Calculated properties

| crystal | case | theory | remark | result |
|---|---|---|---|---|
| gaseous AlBr3(py)⁺ | doublet, cation of: tribromo(pyridine)aluminium | ωB97X-D3(BJ) | - | maximum Hirshfeld spin population on a single Br atom 0.49; Hirshfeld spin population on the pyridine ligand 0.00 |
| amorphous InGaZnO4 (cooled at 270 K/ps) | Zn atom (bonded to 4 O; 2.38 Å from the defect) at interstitial H (charge +1; as a hydroxyl; nearest metals Ga at 2.4 Å, Zn at 2.4 Å, Zn at 2.6 Å, Zn at 2.9 Å and Zn at 3.2 Å) | HSE06 on r2SCAN geometries | such values missed their lab check; a learned potential made the glass | C_Q(⁶⁷Zn) -21.3 MHz |
| reaction Ga(CH<sub>3</sub>)<sub>3</sub>(g) + SiH<sub>4</sub>(g) → Ga(SiH<sub>3</sub>)(CH<sub>3</sub>)<sub>2</sub>(g) + CH<sub>4</sub>(g) | - | ωB97X-D3(BJ) | - | Ga–C interatomic distance for the bond that reacts in the first reactant 1.97 Å; first-reactant Mayer bond order for the Ga–C bond that undergoes reaction 1.03; Hirshfeld stockholder charge of the first reactant's gallium atom 0.52 e; internuclear distance of the reacting H–Si bond in the second reactant 1.48 Å; Mayer bond order (MBO) of the reactive H–Si bond in the second reactant 0.96 |
| amorphous In-Ga-Zn oxide (In:Ga:Zn = 5:1:6) | Zn atom (neighbours O at 1.96, 1.99 and 2.01 Å; H at 1.75 Å; nearest metal Zn at 3.23 Å; 1.75 Å from the defect) at an O vacancy holding one H (charge +1; as H on metal; the missing O was bonded to 1 In, 1 Ga and 2 Zn; nearest metals Zn at 1.9 Å, In at 2.0 Å, Ga at 2.9 Å, Zn at 3.5 Å and Zn at 3.6 Å) | LAK on r2SCAN geometries | such values missed their lab check; a learned potential made the glass; includes a lasting rearrangement of the glass | C_Q(⁶⁷Zn) -20.6 MHz; η<sub>Q</sub> 0.69 |
| B20 cobalt monosilicide | r2SCAN structure | PBEsol + Boltzmann transport with a constant mean free path | the same calculation in r2SCAN missed its lab check; may not be converged | low-field Hall coefficient R<sub>0</sub> at T = 295 K -8.76 ×10⁻¹⁰ m³/C |
| bare (110) face of NiAl | O atom (in C2H3O; bonded to C, and to Al of the surface; accepting an H bond from O) of reacted acetic acid (split into C2H3O (on Al and Ni) and OH (on Al and Ni)), coverage 1.08 per nm² | PBEsol ΔSCF on r2SCAN+rVV10 geometries | not checked against measurements; other products may be lower | O 1s CLS vs. C-bonded O in gas-phase AcOH (WF of the adsorbate-free surface added) -1.92 eV |
| AlN(0001) with NH<sub>2</sub> and NH<sub>3</sub> coadsorbed in a 3:1 ratio and occupying all top-layer Al sites | band of the antisymmetric deformation of NH3 bonded to Al (mixed with the scissor of NH2 bonded to Al; 7 modes per cell), 1.0 nm² cell | r2SCAN+rVV10 | not checked against measurements; the slab has an unscreened polarization field | IR intensity per cell with the field normal to the surface 29 km/mol |
| bare (110) face of GaAs | C atom (bonded to 3 H and C) of intact adsorbed acetic acid, coverage 0.74 per nm² | r2SCAN ΔSCF on r2SCAN+rVV10 geometries | its lab check passed, but had no case like this | C 1s XPS binding energy referred to the vacuum level of the surface before adsorption and calibrated to a single measured peak 290.87 eV |
| bare Ru(0001) surface relative to amorphous SiO<sub>2</sub> with 4.1 OH nm⁻² | initial uptake of (diisopropylamino)silane with no inhibitor, precursor at 10 Pa | transition-state theory on rev-vdW-DF2//r2SCAN+rVV10 (no better than guessing on published processes) | this method missed its lab check on sticking probabilities; first steps on ideal surfaces, not a film's selectivity; one patch of a glass that a learned potential made; the reference surface relaxed to a lower form; the slab has a lower form; this approach missed its lab check on selectivity; uptake on Ru(0001) may be too high | log10 of the uptake selectivity for Ru(0001) over SiO<sub>2</sub> (ratio of rates) at 150 °C 0.1; log10 of the uptake selectivity for Ru(0001) over SiO<sub>2</sub> (ratio of rates) at 250 °C 1.0; log10 of the uptake selectivity for Ru(0001) over SiO<sub>2</sub> (ratio of rates) at 350 °C 1.9 |
| reaction AlH2(EtCp)* → AlH2* + (EtCp)* on Al-terminated RuAl(100) | - | optB88-vdW//rev-vdW-DF2 | the same calculation in rev-vdW-DF2 missed its lab check | activation barrier relative to the adsorbed reactant 0.77 eV; transition-state level on the energy profile, with the gas-phase reactant as zero -1.89 eV |
| gaseous 4-methylamino-3-penten-2-one (Hacnac) | O atom (bonded to C; accepting an H bond from N), isolated molecule | r2SCAN+rVV10 | - | r(O-C) 1.25 Å; r(H···A) as hydrogen-bond acceptor from N–H 1.74 Å |
| gas-phase dissociative electron attachment e⁻ + InMe2Ph → InMe2⁻ + Ph | - | r2SCAN-D4//ωB97X-D3(BJ) | not checked against measurements | thermochemical onset at 0 K 1.70 eV |